With rev-vdW-DF2, we obtain for CO adsorbed on a (0001) ruthenium surface already carrying 7.9 CO per square nanometer (1.02 nm² cell) a shortest adsorbate-to-substrate C–Ru bond distance of 2.04 angstrom and an intramolecular C–O bond length of the adsorbed species of 1.18 angstrom.